Simulation summary

* KAgSn2Cl6 in P1: r2SCAN+rVV10 energy above the convex hull 55 meV/atom, cohesive energy (E_coh) 3.19 eV atom⁻¹, calculated density 3.58 g/cm^3, ΔHf (incl. SOC) -1.294 eV atom⁻¹
* Am2BaS4 in No. 62: r2SCAN+rVV10 enthalpy of formation -2.17 eV atom⁻¹